DFT results

Cu2WS4 (001) [I-42m] with a LaNi2 (100) [Fd-3m] overlayer | r2SCAN+rVV10 | shortest interatomic distance across the interface: 2.11 Å | interface dipole: -1.66 eV
PdF4 (100) [Fdd2] with a SiO2 (101) [I-42d] overlayer | r2SCAN+rVV10 | shortest interatomic distance across the interface: 1.56 Å
SiC (100) [F-43m] with a ScPt (110) [Pm-3m] overlayer | r2SCAN+rVV10 | shortest interatomic distance across the interface: 2.05 Å
TlBiTe2 (0001) [R-3m] with a PaAs2 (101) [P4/nmm] overlayer | r2SCAN+rVV10 | shortest interatomic distance across the interface: 3.22 Å | interface dipole: 0.946 eV
BaO (100) [Fm-3m] with an Y2BiO2 (001) [I4/mmm] overlayer | r2SCAN+rVV10 | shortest interatomic distance across the interface: 2.25 Å | interface dipole: 3.23 eV
PrSF (001) [P4/nmm] with a Pt (100) [Fm-3m] overlayer | r2SCAN+rVV10 | shortest interatomic distance across the interface: 2.39 Å | interface dipole: 0.967 eV
Cmcm ScGe(111) on R3m MoS2(0001), fit 2 | r2SCAN+rVV10 | shortest interatomic distance across the interface: 2.68 Å | interface dipole: -0.531 eV
Bi2Ti4O11 (100) [C2/c] with a NbGa3 (001) [I4/mmm] overlayer | r2SCAN+rVV10 | shortest interatomic distance across the interface: 2.18 Å | interface dipole: 0.541 eV
Zn2PN3 (100) [Cmc21] with a W2C (010) [Pbcn] overlayer | r2SCAN+rVV10 | shortest interatomic distance across the interface: 2.09 Å | interface dipole: 0.627 eV
Ba2SnO4 (001) [I4/mmm] with a RuAl (100) [Pm-3m] overlayer | r2SCAN+rVV10 | shortest interatomic distance across the interface: 2.19 Å | interface dipole: 3.09 eV
CoF2 (100) [P42/mnm] with a Mo (110) [Im-3m] overlayer | r2SCAN+rVV10 | shortest interatomic distance across the interface: 2.10 Å | interface dipole: -1.04 eV
SrS (100) [Fm-3m] with a TmAu (111) [Pm-3m] overlayer | r2SCAN+rVV10 | shortest interatomic distance across the interface: 2.70 Å | interface dipole: 0.697 eV